Within G0W0@ωB97X-D3(BJ)//ωB97X-D3(BJ), gaseous GeF2Cl (name: chlorodifluorogermyl radical) (remark: not checked against measurements) is found to have a binding energy of occupied level 13 (counted from the highest, with levels of like energy grouped) of 19.2 eV, a binding energy of occupied level 14 (counted from the highest, with levels of like energy grouped) of 19.7 eV, a binding energy of occupied level 15 (counted from the highest, with levels of like energy grouped) of 26.1 eV, a binding energy of occupied level 16 (counted from the highest, with levels of like energy grouped) of 36.6 eV and a binding energy of occupied level 17 (counted from the highest, with levels of like energy grouped) of 37.2 eV.
gaseous Ru(PhEt)(C4H6) (name: (butadiene)(ethylbenzene)ruthenium) was studied in G0W0@ωB97X-D3(BJ)//ωB97X-D3(BJ) (remark: not checked against measurements), where its binding energy of occupied level 13 (counted from the highest, with levels of like energy grouped) equals 15.0 eV, its binding energy of occupied level 14 (counted from the highest, with levels of like energy grouped) equals 15.3 eV, its binding energy of occupied level 15 (counted from the highest, with levels of like energy grouped) equals 15.8 eV, its binding energy of occupied level 16 (counted from the highest, with levels of like energy grouped) equals 16.1 eV, its binding energy of occupied level 17 (counted from the highest, with levels of like energy grouped) equals 17.0 eV and its binding energy of occupied level 18 (counted from the highest, with levels of like energy grouped) equals 17.5 eV.
Within G0W0@ωB97X-D3(BJ)//ωB97X-D3(BJ), gaseous Pt(CO)2(PH3) (name: dicarbonyl(phosphine)platinum) (remark: not checked against measurements) is found to have a binding energy of occupied level 13 (counted from the highest, with levels of like energy grouped) of 21.8 eV and a binding energy of occupied level 14 (counted from the highest, with levels of like energy grouped) of 34.6 eV.
gaseous Se(NEtMe)(OH) (name: (ethylmethylamido)(hydroxo)selenium) was studied in G0W0@ωB97X-D3(BJ)//ωB97X-D3(BJ), where its binding energy of occupied level 13 (counted from the highest, with levels of like energy grouped) equals 16.9 eV and its binding energy of occupied level 14 (counted from the highest, with levels of like energy grouped) equals 19.2 eV.
gaseous RhF5 (name: rhodium pentafluoride) was studied in G0W0@ωB97X-D3(BJ)//ωB97X-D3(BJ) (remark: not checked against measurements), where its binding energy of occupied level 13 (counted from the highest, with levels of like energy grouped) equals 18.4 eV, its binding energy of occupied level 14 (counted from the highest, with levels of like energy grouped) equals 18.8 eV, its binding energy of occupied level 15 (counted from the highest, with levels of like energy grouped) equals 19.0 eV, its binding energy of occupied level 16 (counted from the highest, with levels of like energy grouped) equals 19.5 eV, its binding energy of occupied level 17 (counted from the highest, with levels of like energy grouped) equals 19.6 eV and its binding energy of occupied level 18 (counted from the highest, with levels of like energy grouped) equals 20.0 eV.
gaseous SnF(OH)2 (name: fluorodihydroxotin) was studied in G0W0@ωB97X-D3(BJ)//ωB97X-D3(BJ) (remark: not checked against measurements), where its binding energy of occupied level 13 (counted from the highest, with levels of like energy grouped) equals 31.1 eV and its binding energy of occupied level 14 (counted from the highest, with levels of like energy grouped) equals 35.1 eV.
Within G0W0@ωB97X-D3(BJ)//ωB97X-D3(BJ), gaseous Rh(allyl)(CO) (name: (allyl)(carbonyl)rhodium) (remark: not checked against measurements) is found to have a binding energy of occupied level 13 (counted from the highest, with levels of like energy grouped) of 18.9 eV, a binding energy of occupied level 14 (counted from the highest, with levels of like energy grouped) of 21.9 eV, a binding energy of occupied level 15 (counted from the highest, with levels of like energy grouped) of 25.5 eV and a binding energy of occupied level 16 (counted from the highest, with levels of like energy grouped) of 34.1 eV.
gaseous Ru(vtms)(CO)4 (name: tetracarbonyl(vinyltrimethylsilane)ruthenium) was studied in G0W0@ωB97X-D3(BJ)//ωB97X-D3(BJ) (remark: not checked against measurements), where its binding energy of occupied level 13 (counted from the highest, with levels of like energy grouped) equals 15.0 eV, its binding energy of occupied level 14 (counted from the highest, with levels of like energy grouped) equals 15.4 eV, its binding energy of occupied level 15 (counted from the highest, with levels of like energy grouped) equals 15.7 eV, its binding energy of occupied level 16 (counted from the highest, with levels of like energy grouped) equals 15.7 eV, its binding energy of occupied level 17 (counted from the highest, with levels of like energy grouped) equals 16.0 eV and its binding energy of occupied level 18 (counted from the highest, with levels of like energy grouped) equals 16.4 eV.
gaseous Si(OH)(OtBu)2 (name: bis(tert-butoxo)(hydroxo)silicon) was studied in G0W0@ωB97X-D3(BJ)//ωB97X-D3(BJ) (remark: not checked against measurements), where its binding energy of occupied level 13 (counted from the highest, with levels of like energy grouped) equals 13.9 eV, its binding energy of occupied level 14 (counted from the highest, with levels of like energy grouped) equals 14.1 eV, its binding energy of occupied level 15 (counted from the highest, with levels of like energy grouped) equals 14.5 eV, its binding energy of occupied level 16 (counted from the highest, with levels of like energy grouped) equals 15.5 eV, its binding energy of occupied level 17 (counted from the highest, with levels of like energy grouped) equals 16.3 eV and its binding energy of occupied level 18 (counted from the highest, with levels of like energy grouped) equals 16.5 eV.
gaseous InCl(OH) (name: chloro(hydroxo)indium) was studied in G0W0@ωB97X-D3(BJ)//ωB97X-D3(BJ) (remark: not checked against measurements), where its binding energy of occupied level 13 (counted from the highest, with levels of like energy grouped) equals 30.1 eV.
Within G0W0@ωB97X-D3(BJ)//ωB97X-D3(BJ), gaseous RhOBr2 (name: dibromooxorhodium) (remark: not checked against measurements) is found to have a binding energy of occupied level 13 (counted from the highest, with levels of like energy grouped) of 13.6 eV, a binding energy of occupied level 14 (counted from the highest, with levels of like energy grouped) of 13.7 eV, a binding energy of occupied level 15 (counted from the highest, with levels of like energy grouped) of 14.4 eV, a binding energy of occupied level 16 (counted from the highest, with levels of like energy grouped) of 15.5 eV, a binding energy of occupied level 17 (counted from the highest, with levels of like energy grouped) of 15.9 eV and a binding energy of occupied level 18 (counted from the highest, with levels of like energy grouped) of 16.1 eV.
gaseous Zn(acac) (name: (acetylacetonato)zinc) was studied in G0W0@ωB97X-D3(BJ)//ωB97X-D3(BJ) (remark: not checked against measurements), where its binding energy of occupied level 13 (counted from the highest, with levels of like energy grouped) equals 15.5 eV, its binding energy of occupied level 14 (counted from the highest, with levels of like energy grouped) equals 16.1 eV, its binding energy of occupied level 15 (counted from the highest, with levels of like energy grouped) equals 16.5 eV, its binding energy of occupied level 16 (counted from the highest, with levels of like energy grouped) equals 16.7 eV, its binding energy of occupied level 17 (counted from the highest, with levels of like energy grouped) equals 16.7 eV and its binding energy of occupied level 18 (counted from the highest, with levels of like energy grouped) equals 16.7 eV.